Simulation summary

Cr2TiHfN4 (space group P2/m) by SCAN (remark: doubtful: it includes the strain energy of another functional's geometry) → E_form -1.46 eV atom⁻¹
Na3RbF4 (space group Cmmm), Imma order with 42% unlike pairs by PBE+D3 → E_form -2.72 eV atom⁻¹
Al2RuFeO6 (space group R3) by DFT-PBEsol (remark: doubtful) → E_form -2.02 eV atom⁻¹
NbH5 (space group I4/m) by PET-MAD-S 1.6 (machine-learned potential) (remark: doubtful: it includes the strain energy of another functional's geometry) → E_form 0.56 eV atom⁻¹
Cd6GaBi (space group R-3m) by rev-vdW-DF2 (remark: doubtful: it includes the strain energy of another functional's geometry) → E_form 0.09 eV atom⁻¹
Zn2PF (space group P-6m2) by DFT (r2SCAN) → E_form -1.02 eV atom⁻¹
VInTe4 (space group P-6m2), FM by r2SCAN+rVV10 (remark: doubtful: it includes the strain energy of another functional's geometry) → E_form -0.18 eV atom⁻¹
NiCoRu6Si4 (space group Pm) by PET-OMat-S (machine-learned potential) → E_form -0.39 eV atom⁻¹
AlAsO4 (space group P3221) by SevenNet-l3i5+D3(BJ) (machine-learned potential) → E_form -1.99 eV atom⁻¹ [lab value: formation enthalpy = -1431.1 kJ/mol (298.15 K)]
SnTi2Ba3O9 (space group Pmm2) by DFT (r2SCAN) (remark: doubtful: it includes the strain energy of another functional's geometry) → E_form -3.13 eV atom⁻¹
GaInScN3 (space group P3m1) by DFT-PBEsol → E_form -0.67 eV atom⁻¹
SnGeS2Se2 (space group P2/m) by rev-vdW-DF2 → E_form -0.28 eV atom⁻¹
Pb2FeTaSi2 (space group C2/m) by DFT-PBEsol → E_form 0.34 eV atom⁻¹
HfSnS4 (space group Imma) by DFT-PBE (remark: doubtful: it includes the strain energy of another functional's geometry) → E_form -0.88 eV atom⁻¹
GeSnO4 (space group Cmmm) by revPBE → E_form -1.37 eV atom⁻¹
LiLaPbP2 (space group Pmmm) by DFT-PBE → E_form -0.72 eV atom⁻¹